Computed values

| compound | symmetry | case | theory | result |
|---|---|---|---|---|
| FeCo8 | I4/mmm, No. 139 | - | PBEsol+DMFT | maximum dynamically screened moment of a d shell in the paramagnetic state 1.671 μ_B; instantaneous d-shell moment (maximum over sites) 2.333 μ_B; mass enhancement m*/m 2.282 |
| ordered Ba1.5Ca0.5Ag2SeTeF2 | I4mm, No. 107 | - | SevenNet-l3i5 (machine-learned potential) | atomic volume 23.7 Å^3/atom |
| Nb4Mo2Si3Ge | Immm | - | r2SCAN | D(E) averaged from about 0.4 eV below to about 0.4 eV above EF 0.584 states/eV per atom; relative energy vs. Amm2 ordering -0.979 meV atom⁻¹ |
| LaY4 | R-3m | - | MS-PBEl | atomic volume 34.1 Å^3/atom |
| ordered In0.5Al0.5P0.5Sb0.5 | P-4m2, No. 115 | - | r2SCAN | elastic stiffness coefficient c13 46.17 GPa; elastic stiffness coefficient c33 91.77 GPa; elastic stiffness coefficient c44 40.05 GPa; isotropic Poisson ratio (VRH) 0.275; empirical Vickers hardness estimate 4.936 GPa; isotropic aggregate VP 4.845 km/s |
| beta-acetonitrile (methyl cyanide) | - | under 2 GPa pressure | evGW0@PBEsol | calculated energy band gap 10.24 eV |
| Zr4PSe5 | C2/m, No. 12 | ε_biax = +0.8% in the (001) plane | r2SCAN | atomic volume 23.5 Å^3/atom |
| NbSn3S3Se5 | P3m1, No. 156 | under 1 GPa pressure | r²SCAN+D3(BJ) | lattice constant a 3.598 Å; length of lattice vector c 24.54 Å; mass density 5.676 g/cm3; nearest-neighbor distance averaged over all atoms 2.649 Å; average of the 6 shortest interatomic distances from the Sn site 2.661 Å |
| C3H2F6O4S2 | P2_1, No. 4 | under 2 GPa pressure | HSE06+D3 | d_max from S to its first coordination shell 1.420 Å; volumetric strain -12.40 % |
| K6Na6BiSb3 | Cm, No. 8 | - | r2SCAN | E_f -0.56 eV/atom |
| Co5Ge | P-3m1 | at 10 GPa | r2SCAN | magnetic moment 1.43 μ_B/atom |
| Y2SiCrO8 | I-4, No. 82 | under 4 GPa pressure | HSE06+BSE | Eb^exc of the direct-exciton ground state 0.623 eV |
| Sr2UPbO6 | Fm-3m, No. 225 | - | SevenNet-l3i5 (machine-learned potential) | atomic volume 17.9 Å^3/atom |
| Cu7Sn3 | C2/m, No. 12 | - | r2SCAN | D(E) averaged from about 0.2 eV below to about 0.2 eV above EF 0.294 states/eV per atom |
| Rb2AgF5 | P4/mmm, No. 123 | - | LAK | D(E) averaged from about 0.2 eV below to about 0.2 eV above EF 0.633 states/eV per atom |
| Pd5RhCo10 | C222, No. 21 | - | PET-OMat-S (machine-learned potential) | frequency of the lowest Γ-point optical mode (negative values denote imaginary frequencies) 60.21 cm⁻¹ |